DFT results

At the LDA level, the tetragonal (P42/nmc) phase of Hf0.5Zr0.5O2 doped with Zn on 3.12% of cation sites, with 1.56% of the O sites vacant for charge compensation (epitaxially strained to the (001) plane of the polar phase at +2% biaxial strain, in its own lowest-energy orientation, single Zr16Hf15ZnO63 SQS) (remark: the same calculation in r2SCAN+rVV10 missed its lab check; the tetragonal cell is distorted, and is tetragonal only on average; linear only in small fields; functionals disagree widely) shows an εr^S (static, mean) of 45.7, an out-of-plane static permittivity at fixed strain, fourfold axis in plane of 51.1, a minimum principal value of the static relative permittivity tensor at fixed strain of 20.0, an intermediate principal low-frequency dielectric constant at constant strain, ionic plus electronic of 49.2 and a greatest principal value of the static relative permittivity tensor at zero strain change of 68.0.
According to r²SCAN, cubic SiC (3C, F-43m) with 3.7% of the carbon atoms replaced by gallium (1.8×10²¹ cm⁻³) (periodic neutral impurities, r2SCAN lattice of the undoped host, spin-orbit coupling neglected) (remark: not checked against measurements; the valence band edge is ill-defined) has a calculated mean energy of the minority-spin Ga p level in the gap (above the valence band edge) of 1.05 eV, a calculated bottom of the minority-spin Ga p level in the gap (above the valence band edge) of 0.15 eV, a calculated top of the minority-spin Ga p level in the gap (above the valence band edge) of 1.68 eV, a filling of the minority-spin Ga p level in the gap of 71 % and a share on Ga of the minority-spin Ga p level in the gap of 31 %.
At the transition-state theory on r2SCAN+rVV10 level, trichloro(cyclopentadienyl)hafnium adsorbed on a full inhibitor layer of bis(dimethylamino)dimethylsilane (bound by SiMe2(NMe2)2 + H* → SiC4H12N* + C2H7N; 1.7 per nm²), less one molecule per cell, on amorphous HfO2 with 6.7 OH/nm² (1.19 nm² periodic slab, gas held at 10 Pa) (remark: not checked against measurements; one patch of a glass that a learned potential made; with estimated vibrations) shows a log10 of the fractional coverage of physisorbed or chemisorbed intact molecules in equilibrium with the gas at 250 °C, not counting reactions of -3.8.
According to r²SCAN, N-substituted O site in an a-ZrO2 layer stack contacted by TiN(001) electrodes (2.1 Å from the terminating plane of the electrode at interface 1, local bonding 1 Ti + 3 Zr, density per area 8.6×10¹³ cm⁻²) (remark: one site in one model; includes another atom's leaving its site; includes a wider rearrangement of the stack; another form of the defect shifts it differently; the oxide holds a little charge at the Fermi level; only its sign was checked against measurements) has an electron Schottky barrier shift (positive if the effective work function rises) of -0.16 eV.
According to r2SCAN-D4//PBE0-D3(BJ), the gas-phase reaction Ge(NEtMe)4 + HF → GeF(NEtMe)3 + HNEtMe (remark: not checked against measurements) has a 298 K reaction enthalpy of -65.0 kJ/mol.
According to rev-vdW-DF2, homoatomic Ir adatoms on the iridium (111) surface (supercell area of 1.03 nm²) (remark: lies above a mixture of thinner and denser layers in rev-vdW-DF2) has a work function Φ at 3.9 nm⁻² of 5.09 eV, a Δq_Bader per adsorbate (mean, negative for electron gain) at 3.9 nm⁻² of -0.10 e, a work function Φ at 5.8 nm⁻² of 5.23 eV, a Δq_Bader per adsorbate (mean, negative for electron gain) at 5.8 nm⁻² of -0.06 e, a work function Φ at 7.8 nm⁻² of 5.41 eV and a Δq_Bader per adsorbate (mean, negative for electron gain) at 7.8 nm⁻² of -0.05 e.
According to r²SCAN, an O vacancy (charge +1; the missing O was bonded to 3 In and 1 Zn; nearest metals In at 1.9 Å, In at 2.1 Å, In at 2.7 Å, Zn at 2.7 Å and In at 3.6 Å) in amorphous In-Ga-Zn oxide (In:Ga:Zn = 5:1:3) (remark: not checked against measurements; a learned potential made the glass; it may ionize in a larger cell; this form is never the stable one in HSE06) has a root-mean-square width of the entire electron spin resonance spectrum arising from indium, gallium and hydrogen hyperfine interactions of 252.1 mT, a root-mean-square width of the entire electron spin resonance spectrum arising from indium, gallium and hydrogen hyperfine interactions (neglecting the nucleus that broadens it most) of 51.5 mT and an unpaired-spin participation ratio relative to the cell size (about 170 atoms) of 0.056.
At the harmonic transition-state theory on optB88-vdW//rev-vdW-DF2 level, dissociation of adsorbed Ru(cyclo[CH2CHCHCHCHCH]) into Ru* and cyclo[CH2CHCHCHCHCH]* on Ru(10-15) (remark: the same calculation in rev-vdW-DF2 missed its lab check on barriers; DFT didn't follow the whole path) shows a log10 of the rate constant of the forward reaction in s⁻¹ at 200 °C of 1.3, a log10 of the rate constant of the forward reaction in s⁻¹ at 300 °C of 3.3, a log10 of the rate constant of the forward reaction in s⁻¹ at 400 °C of 4.6 and a log10 of the reverse rate constant in s⁻¹ at 300 °C, per site at unit coverages of 3.1.